{"compound": "phosphorus-doped oxide (PSG) with 1 P per 8 Si (Si32P4O74 cell)", "system": "reaction P-O + HBr → P-Br + H-O of one molecule with one P-O bond, one 1.58 Å P–O bond picked for a low transition state and a low product, attacked P bonded to 4 O, leaving O bonded to 1 P and 1 Si at 143° to the bond", "method": "r2SCAN on r2SCAN+rVV10 geometries", "remark": "not checked against measurements; the glass is a bond-switching model", "initial-state energy (molecule next to the bond) referenced to the free gas and the bare glass [eV]": 0.45}
{"compound": "wurtzite GaN", "space_group": "P63mc", "system": "Mn on Ga's site next to interstitial F, charge +2, spin 1/2, about Cs symmetry, nucleus: Ga with 4 N at 1.93 to 2.04 Å, 3.24 Å from the atom with the most spin, mean of 2 alike", "method": "HSE06 hybrid DFT", "remark": "may be spin-contaminated", "nuclear quadrupole coupling constant (NQCC) of gallium-69 [MHz]": 27.3, "EFG asymmetry (Vxx − Vyy)/Vzz": 0.25, "net spin within the atom's Voronoi cell [electrons]": 0.004, "integrated s spin density inside the atomic PAW sphere [electrons]": 0.003, "site-projected net spin of p character (PAW sphere) [electrons]": 0.002, "d-orbital spin population in the atom's PAW sphere [electrons]": -0.001}
{"compound": "zinc-blende GaP", "space_group": "F-43m", "system": "Zn on Ga's site next to interstitial H, in its lowest form at each charge", "method": "DD-r2SCAN", "remark": "not checked against measurements", "lowest eigenvalue of the elastic dipole tensor in charge state 0 (positive for lattice expansion) [eV]": 4.2, "P2 (q = 0), elastic dipole tensor eigenvalue with P1 ≤ P2 ≤ P3 (positive for expansion) [eV]": 4.2, "maximum eigenvalue of the elastic dipole tensor Pij for q = 0 (positive = expansive) [eV]": 6.9}
{"compound": "CH3 adsorbed on Al/Co-terminated CoAl(110) precovered with 7.7 CH3 per nm²", "system": "0.91 nm² cell", "method": "optB88-vdW//rev-vdW-DF2", "remark": "the same calculation in rev-vdW-DF2 missed its lab check on clean surfaces; the program warned about an electronic state", "adsorption energy ΔE_ads (exothermic negative) [eV]": -1.28, "adsorption energy penalty vs. the clean surface (positive = weaker binding) [eV]": 0.89}
{"compound": "zinc-blende cadmium telluride", "space_group": "F-43m", "system": "chromium-for-cadmium substitution, spin-polarized, total moment 4 μB at charge state 0 and 5 μB at charge state -1", "method": "DD-r2SCAN", "total mass-weighted distortion ΔQ (0/-1) [amu^½ Å]": 4.73, "maximum ionic displacement between the 0 and -1 charge states [angstrom]": 0.13}
{"compound": "m-hafnia", "system": "tungsten-for-hafnium substitution adjacent to a calcium-for-hafnium substitution, charge -1, spin 1/2, about C1 symmetry, nucleus: Hf with 7 O at 2.04 to 2.23 Å, 3.41 Å from the atom with the most spin", "method": "DD-PBE0 on HSE06 geometries", "net spin within the atom's Voronoi cell [electrons]": 0.006}
{"compound": "the reaction SiCl4* → SiCl3* + Cl* on Co/Si-terminated CoSi(100) precovered with 13.7 Si per nm²", "system": "1.17 nm² cell", "method": "RPBE//rev-vdW-DF2", "remark": "the saddle is mainly another motion than the bond's breaking; it binds differently on the clean surface", "ΔΔE_TS (covered − clean, each vs. gas phase) [eV]": 0.08}
{"compound": "strontium- and tin-codoped wurtzite GaN, with 16.7% and 16.7% of cation sites occupied, respectively", "system": "zero stress, one Ga32Sr8Sn8N48 special quasirandom structure (SQS)", "method": "r2SCAN+rVV10", "remark": "not checked against measurements; the gap is narrow, which makes responses unsure; linear only in small strains; functionals disagree widely", "thickness-extensional coupling factor squared, k_t² [%]": 0.3}
{"compound": "Pca2₁ HfO2 with 6.25% In on cation sites, compensated by vacancies on 1.56% of O sites", "system": "(111)-oriented film at 0% epitaxial strain, biaxial, one Hf30In2O63 special quasirandom structure, uniform switching in which polar layers become spacers and vice versa", "method": "HSE06 on r2SCAN+rVV10 geometries", "remark": "another path to the same state is lower", "computed band gap (at the transition state) [eV]": 5.00}
{"compound": "gas-phase dissociative ionization e⁻ + GaMe2(SiCl3) → GaMe(SiCl3) + CH3⁺ + 2 e⁻", "method": "CCSD(T)//ωB97X-D3(BJ)", "remark": "not checked against measurements", "minimum energy thermochemically required for the reaction at 0 K [eV]": 13.01}
{"compound": "a 2-atom Nb cluster on bare β-Mo2N(001)", "system": "lowest form found, unreacted with the surface", "method": "RPBE", "remark": "the same calculation in r2SCAN+rVV10 missed its lab check; rests on an intact structure that is metastable against reacting with the surface", "energy per atom to break the cluster up completely into isolated adatoms on the surface [eV]": 0.35, "detachment energy of one atom to an isolated adatom [eV]": 0.70, "formation energy per atom relative to the bulk metal [eV]": 1.43, "cohesive energy per atom of the adsorbed cluster, including its bonding to the surface, vs. free atoms (positive = bound) [eV]": 4.95}
{"compound": "short-circuited WN(0001)/ZnO(0001)/WN(0001) capacitor with a wurtzite film and W-terminated electrodes", "system": "8 cation planes thick, NiAs-type WN strained to fit the film, single domain", "method": "PBEsol with a finer k-mesh on r2SCAN+rVV10 geometries", "remark": "the same calculation in HSE06 missed its lab check; an interface reacted; carriers spilled into the film in r2SCAN+rVV10, so barriers and fields reflect a pinned band edge, not the interface", "electron barrier height for polarization directed away from the interface [eV]": -0.08, "conduction-band offset from the electrode Fermi level (P toward the interface) [eV]": -1.41, "depth of the valence-band maximum below the electrode Fermi level (P away from the interface) [eV]": 0.79, "Φp (P pointing toward the interface) [eV]": 2.13}
{"compound": "zirconium nitride (ZrN)", "space_group": "Fm-3m", "system": "interstitial argon (Ar_i) diffusion, lowest-energy state has Ar occupying a N site with that N displaced, Ar partial pressure 1 bar, assuming dilute solution and no compound", "method": "r2SCAN + harmonic transition-state theory", "remark": "not checked against measurements; the small cell strains the interstitial, raising its energy; the small cell strains the saddle, raising its energy; one saddle of the network is mostly a move of host atoms, with an assumed prefactor", "base-10 logarithm of the permeability in atoms per meter per second at 100 °C": -178.6, "base-10 logarithm of the permeability in atoms per meter per second at 400 °C": -92.2, "base-10 logarithm of the permeability in atoms per meter per second at 800 °C": -52.1}
{"compound": "unpassivated Co(0001) surface", "system": "reaction NMe2* + H* → HNMe2 (ligand's removal by adsorbed hydrogen; following HNMe2 → NMe2* + H*), in-plane supercell area 0.84 nm²", "method": "rev-vdW-DF2//r2SCAN+rVV10", "remark": "not checked against measurements", "activation barrier [eV]": 1.10, "energy barrier of the reverse surface reaction, from adsorbed products [eV]": 1.15, "overall kinetic barrier for reaction and desorption (largest cumulative climb between any state and a later one) [eV]": 1.10}
{"compound": "silicon (Si)", "space_group": "Fd-3m", "system": "Ta_Si at the 60° perfect dislocation, Burgers vector 1/2⟨110⟩, line along ⟨110⟩, glide plane (111), core structure: glide set, with a 5/7 ring and its core atoms paired along the line, one defect per 15.4 Å of line", "method": "HSE06 on r2SCAN geometries", "remark": "the same calculation in r2SCAN missed its lab check", "binding energy to the dislocation (positive = attractive) at a Fermi level 0.23 eV above the VBM [eV]": 2.05, "binding energy to the dislocation (positive = attractive) at a Fermi level 0.73 eV above the VBM [eV]": 1.72}
{"compound": "free-standing (001) slab of polar orthorhombic (Pca21) ZrO2 with 6 cation layers", "system": "Ps ∥ c, 1×2, 2 OH⁻ added on the face the polarization points toward and 2 H⁺ on the opposite face, 1 Ta for Zr with 1 N for O per 53 Å² cell, dopants in the middle of the film", "method": "r2SCAN+rVV10", "remark": "not checked against measurements", "ΔE_sol for host + monoclinic TaON → doped host + monoclinic ZrO2 [eV per Ta]": 0.484}
{"compound": "surface-hydroxylated m-ZrO2(-111) (4.5 OH_br/nm²)", "system": "surface O atom (bonded to Zr, and to Hf of the adsorbate; accepting an H bond from O; 0.4 Å above the adsorbate-free surface's top heavy atom) beside the adsorbed product of the step O-Hf(NEtMe)3* + H2O → O-Hf(NEtMe)2(OH)* + HNEtMe (earlier: Hf(NEtMe)4 binds at O-H and loses NEtMe as HNEtMe), adsorbed at a surface density of 0.75 × 10¹⁴ per cm²", "method": "r2SCAN on r2SCAN+rVV10 geometries", "remark": "the product may have lower forms", "Bader effective charge of oxygen in the ground state [e]": -1.24, "final-state partial charge on O from Bader analysis, including the charge of the core hole [e]": -0.75}
{"compound": "clean bixbyite In2O3(111) surface", "system": "Cl atom (bonded to 2 In of the surface) of reacted TaCl5 (split into Cl4Ta (on In and O) and Cl (on In)), adsorbed at a surface density of 0.56 × 10¹⁴ per cm²", "method": "HSE06 ΔSCF on r2SCAN+rVV10 geometries", "remark": "not checked against measurements; other products may be lower", "Cl 2p3/2 core-level shift vs. the mean of the 5 Cl atoms bonded to Ta in gas-phase TaCl5 [eV]": -2.63}
{"compound": "β-silicon nitride", "space_group": "P6_3/m", "system": "silicon-on-nitrogen antisite adjacent to a silicon-on-nitrogen antisite, charge +1, spin 1/2, on the N site with 3 Si at a mean 1.73 Å and the N site with 3 Si at a mean 1.73 Å, about C3 symmetry, nucleus: N with 3 Si at 1.78 Å, 5.29 Å from the atom with the most spin", "method": "HSE06 hybrid DFT", "remark": "this charge is never the stable one", "smallest-magnitude principal value of the ¹⁴N hyperfine tensor [MHz]": 4.76, "principal component of A(¹⁴N) with the second-largest magnitude [MHz]": 4.76, "A(¹⁴N) principal value (largest in magnitude) [MHz]": 15.0, "core polarisation term of the ¹⁴N isotropic HFCC [MHz]": -3.32}
{"compound": "reaction RuCp2(g) + chd(g) → Ru(s) + C6H6(g) + 2 CpH(g)", "system": "chd: 1,3-cyclohexadiene", "method": "optB88-vdW//rev-vdW-DF2", "remark": "this method missed its lab check, putting depositions too far uphill", "ΔEel for the reaction [eV]": -0.23}
{"compound": "the aqueous cleavage of the Ga-O bond of [Ga(OH)3-OSi(OH)3]⁻ (a cluster model of a silicate of Ga) by HF2⁻", "system": "3 further explicit waters, etchant at 1 mol/L, a path on which the metal first binds the new group", "method": "B3LYP-D4/C-PCM", "remark": "this method missed its lab check; continuum solvation is poor at so high a charge; the metal has fewer neighbors than in many solids, so may react far more easily than its film; the metal may hold too few waters; ωB97M-V's barriers on metals are below measured ones; forms with a further bridge, which can be much lower, were left out", "increase in Gibbs energy at 25 °C across the pair of points setting the barrier in ωB97M-V [kJ mol⁻¹]": 40.9}
{"compound": "non-crystalline In–Ga–Zn oxide with [In]:[Ga]:[Zn] = 2:2:1", "system": "Ga atom (bonded to 4 O; 2.77 Å from the defect) at interstitial H (charge -1; as a hydroxyl; nearest metals In at 2.6 Å, Ga at 2.7 Å, In at 2.8 Å, Ga at 2.8 Å and In at 2.8 Å)", "method": "LAK on r2SCAN geometries", "remark": "such values missed their lab check; a learned potential made the glass; metals trap two of the electrons, and in HSE06 such forms are almost never as stable as charge +1; includes a lasting rearrangement of the glass", "⁷¹Ga QCC (C_Q) [MHz]": 13.7}
{"compound": "Al(CH3CH(CH2)CH3)F* decomposition to Al(CH3CH(CH2)CH3)* + F* on the aluminum-terminated (100) surface of NiAl", "method": "r2SCAN+rVV10//rev-vdW-DF2", "remark": "the same calculation in rev-vdW-DF2 missed its lab check", "energy barrier for the surface reaction from the adsorbed initial state [eV]": 0.50}
{"compound": "H-transfer step from adsorbed CH3CH2CH2 to the Rh(100) surface, CH3CH2CH2* → CH3CH2CH* + H*", "method": "RPBE//rev-vdW-DF2", "remark": "not checked against measurements", "energy of reaction with all species adsorbed separately [eV]": -0.22}